Ge1 N8 Si4 Zr1 (Pm) was studied in DFT-PBEsol (remark: doubtful: the cell and its end members may not have kept one structure), where its alloy formation enthalpy from the Pm parent compounds GeSi2N4 and ZrSi2N4 equals 27.27 meV/atom.